Simulation summary

## OH-terminated amorphous InGaZnO4 (6.9 OH nm⁻²), Ga atom (bonded to 3 C, and to O of the surface) of intact adsorbed GaEt3, coverage 0.86 × 10¹⁴ cm⁻²
PBEsol ΔSCF on r2SCAN+rVV10 geometries results
remark: not checked against measurements; one small patch, and a learned potential made the glass; the surface is metastable, as it has a lower form
core-level Ga 2p3/2 binding-energy shift (relative to Ga bonded to 3 C in gaseous GaEt3): -2.03 eV